When BiCuF6 (C2/m) is calculated with HSE06, the computed layer band gap is 2.19 eV. We ran HSE06 on C11H11NO5Zn (P2_1) and found that its computed layer band gap is 5.29 eV. We ran r2SCAN+U+rVV10 on AgMn3Cl8 (C2/m) and found that its computed layer band gap is 0.00 eV. We ran HSE06 on SiNF (Pmn21) and found that its computed layer band gap is 6.88 eV. When GeSb2Se4 (R-3m) is calculated with HSE06, the computed layer band gap is 1.00 eV. We ran HSE06 on Ag(PF6)2 (P-1) and found that its computed layer band gap is 2.93 eV. We ran HSE06 on Na2H4TeO6 (C2/c) and found that its computed layer band gap is 4.77 eV. We ran HSE06 on MnNb2S6 (C2/m) and found that its computed layer band gap is 0.19 eV. We ran r2SCAN+rVV10 on La2Bi7O14 (P1) and found that its computed layer band gap is 0.55 eV, its computed layer least direct gap is 0.74 eV and its computed layer band gap with spin-orbit coupling is 0.49 eV. When MgMn5FeO12 (P1) is calculated with HSE06, the computed layer band gap is 2.53 eV. When BiS2 (C2/m) is calculated with HSE06, the computed layer band gap is 2.20 eV. When C26H26Cd2N4O10 (P-1) is calculated with HSE06, the computed layer band gap is 4.47 eV. We ran HSE06 on WS2 (P6_3/mmc) and found that its computed layer band gap is 2.31 eV. We ran HSE06 on ThOBr (R-3m) and found that its computed layer band gap is 1.45 eV. We ran HSE06 on MoNF3 (P-1) and found that its computed layer band gap is 3.76 eV. When AlPS4 (P2_1/c) is calculated with HSE06, the computed layer band gap is 3.54 eV. When BiInS2 (P3m1) is calculated with r2SCAN+rVV10, the computed layer band gap is 1.75 eV and the computed layer least direct gap is 1.92 eV. When MnGaSn2S5 (Cmc2_1) is calculated with HSE06, the computed layer band gap is 1.29 eV. When NiSnSe4 (C2/m) is calculated with HSE06, the computed layer band gap is 0.68 eV. When Re2O7 (P2_12_12_1) is calculated with HSE06, the computed layer band gap is 4.10 eV. We ran HSE06 on LaNiI (P-3m1) and found that its computed layer band gap is 0.40 eV. We ran HSE06 on Tl2AgBr2Cl (Cmc2_1) and found that its computed layer band gap is 3.65 eV. We ran HSE06 on MnGe2Br6 (C2/m) and found that its computed layer band gap is 3.41 eV. We ran HSE06 on BiPaSe4 (P2/m) and found that its computed layer band gap is 2.16 eV.